DFT results

1. Ti₂AlN MAX phase, (0001) in-plane biaxial strain of +0.5%: DFT (LDA) electronic DOS in a window of about ±0.2 eV centered on the Fermi energy 0.468 states/eV per atom
2. tetragonal TiWAl₆ (P4/mmm): DFT-PBEsol electronic DOS in a window of about ±0.2 eV centered on the Fermi energy 0.349 states/eV per atom, isotropic shear modulus μ (Hill approximation) 97.50 GPa, Young's modulus (Voigt–Reuss–Hill average) 234.8 GPa, elastic modulus C11 222.9 GPa, elastic modulus C12 121.3 GPa, elastic modulus C13 56.17 GPa
3. orthorhombic HfSi₂ (hafnium disilicide) (Cmcm), in the TiSi₂ lattice: DFT-r2SCAN electronic DOS in a window of about ±0.2 eV centered on the Fermi energy 0.165 states/eV per atom
4. tetragonal Ru₂Al₃ (I4/mmm): DFT-PBEsol (remark: doubtful) electronic DOS in a window of about ±0.2 eV centered on the Fermi energy 0.275 states/eV per atom
5. Ga2Se3 (R-3c): DFT-r2SCAN (remark: doubtful) electronic DOS in a window of about ±0.2 eV centered on the Fermi energy 0.012 states/eV per atom
6. tetragonal AgAl (I4₁/amd): DFT-PBE electronic DOS in a window of about ±0.2 eV centered on the Fermi energy 0.352 states/eV per atom, average vF 10.07 10⁵ m/s, direction-averaged Drude plasma frequency 8.215 eV, bare in-plane plasma frequency ωp,ab 8.455 eV, c-axis Drude plasma frequency 7.713 eV, bulk resistivity × MFP, directional mean 8.343 10⁻¹⁶ Ω m²
7. cubic TaSi (Pm-3m): DFT-PBE electronic DOS in a window of about ±0.2 eV centered on the Fermi energy 0.806 states/eV per atom
8. A15 trichromium silicide: DFT (LDA) electronic DOS in a window of about ±0.2 eV centered on the Fermi energy 0.668 states/eV per atom
9. tetragonal Ge₃Sn (P-4m2): AM05 electronic DOS in a window of about ±0.2 eV centered on the Fermi energy 0.054 states/eV per atom
10. trigonal TaSiC₂ (P3m1): LAK electronic DOS in a window of about ±0.2 eV centered on the Fermi energy 0.451 states/eV per atom, average vF 3.323 10⁵ m/s
11. MgAg2In (Fm-3m): DFT-PBEsol electronic DOS in a window of about ±0.2 eV centered on the Fermi energy 0.202 states/eV per atom, average vF 14.37 10⁵ m/s, isotropic shear modulus μ (Hill approximation) 24.62 GPa, Young's modulus (Voigt–Reuss–Hill average) 67.23 GPa, elastic modulus C11 91.19 GPa, elastic modulus C12 79.15 GPa
12. hexagonal TaN (tantalum nitride) (P6₃/mmc): DFT-r2SCAN electronic DOS in a window of about ±0.2 eV centered on the Fermi energy 0.239 states/eV per atom, direction-averaged Drude plasma frequency 4.852 eV, bare in-plane plasma frequency ωp,ab 5.011 eV, c-axis Drude plasma frequency 4.517 eV, bulk resistivity × MFP, directional mean 15.85 10⁻¹⁶ Ω m², ab-plane ρ × λ 15.49 10⁻¹⁶ Ω m²